Simulation summary

(010) VZr<sub>2</sub>N<sub>3</sub> surface in Immm, orthorhombic, 4.5 Å thick / MACE-MPA-0 (machine-learned potential) / specific surface energy: 1.36 J/m2